Calculated properties

monoclinic HfO2(001) after amination to coverages of 3.8 nm⁻² bridging NH2 and 3.8 nm⁻² bridging OH, reaction N-H* + Hf(NMe2)4 → N-Hf(NMe2)3* + HNMe2 (Hf(NMe2)4 = tetrakis(dimethylamido)hafnium), cell footprint 1.06 nm²; optB88-vdW//r2SCAN+rVV10 (remark: r2SCAN+rVV10 missed its lab check on barriers; crowded by its periodic images; the slab has a lower form); activation barrier (from the adsorbed state) 0.63 eV
clean Cu(111), (cyclopentadienyl)tris(dimethylamido)hafnium adsorbed on a full inhibitor layer of (dimethylamino)dimethyl(octyl)silane (bound by SiMe2(nOct)(NMe2) → SiC12H28N* + ½ H2; 1.3 per nm²), cell footprint 1.48 nm²; rev-vdW-DF2//r2SCAN+rVV10 (remark: not checked against measurements); molecular adsorption energy (negative if bound) -0.68 eV
clean W(110), (cyclopentadienyl)tris(dimethylamido)hafnium adsorbed on a full inhibitor layer of octylphosphonic acid (bound by OctPO3H2 → PC8H18O3* + ½ H2; 5.4 per nm²), cell footprint 1.48 nm²; optB88-vdW//r2SCAN+rVV10 (remark: not checked against measurements); molecular adsorption energy (negative if bound) -0.91 eV
TiN(111), with a full layer of O in the places of the next N, and H on one O in three, reaction O-H* + MoO2(acac)2 → O-MoO2(acac)* + Hacac (MoO2(acac)2 = bis(acetylacetonato)dioxomolybdenum), 1.62 nm² cell; r2SCAN+rVV10 (remark: not checked against measurements; other bonds change too); reaction energy (from the separated reactants to the separated products) -0.26 eV
(101) surface of α-cristobalite SiO2 at a coverage of 4.9 NH2 nm⁻², reaction N-H* + Ru(tmm)(CO)3 → N-Ru(CO)3(tmm·H)* (Ru(tmm)(CO)3 = tricarbonyl(trimethylenemethane)ruthenium), cell footprint 1.63 nm²; rev-vdW-DF2//r2SCAN+rVV10 (remark: r2SCAN+rVV10 missed its lab check on barriers; a lower path may exist; the slab has a lower form; the surface is metastable, as it has a lower form); activation barrier (from the adsorbed state) 1.11 eV; transition-state energy (relative to the separated reactants) 0.64 eV
clean Ru(0001), reaction [C2H3O2]* + Ru(acac)3 → acac* + [C2H3O2]Ru(acac)2* (Ru(acac)3 = tris(acetylacetonato)ruthenium) at a full inhibitor layer of acetic acid (bound by AcOH → C2H3O2* + ½ H2; 7.6 per nm²), less one molecule per cell,, lateral cell area 1.57 nm², under 10 Pa of gas; transition-state theory on optB88-vdW//r2SCAN+rVV10 (remark: not checked against measurements; from a constrained structure, not a true saddle; its electronic state is in doubt; the final products' energy is unknown; with estimated vibrations); log10 of the net rate per site in s⁻¹, ignoring competing reactions (150 °C) -59.8; log10 of the net rate per site in s⁻¹, ignoring competing reactions (250 °C) -49.6; log10 of the net rate per site in s⁻¹, ignoring competing reactions (350 °C) -42.8
β-Si3N4(0001) with 6.0 OH and 6.0 NH per nm², carrying the product of O-H* + RuCpEt(CO)2 → O-Ru(C5H5)(CO)2* + C2H6, reaction Ru(C5H5)(CO)2* + H2 → RuH(CO)2* + CpH, cell footprint 1.50 nm²; rev-vdW-DF2//r2SCAN+rVV10 (remark: not checked against measurements; the slab has a lower form); reaction energy (from the separated reactants to the adsorbed products) 0.32 eV; reaction energy (from the separated reactants to the separated products) 1.57 eV; reaction energy (from the separated reactants to the separated products, with the surface annealed) 1.21 eV; desorption energy of the gaseous product 1.25 eV
Mo(110)-(2×1)-O (0.5 ML, threefold hollow sites), reaction MoO2Cl2 → MoO2Cl* + Cl* at a full inhibitor layer of (dimethylamino)trimethylsilane (bound by SiMe3(NMe2) → SiC3H9* + C2H6N*; 1.1 per nm²), less one molecule per cell,, cell footprint 1.82 nm²; r2SCAN+rVV10 (remark: not checked against measurements); reaction energy (from the separated reactants to the adsorbed products) -2.56 eV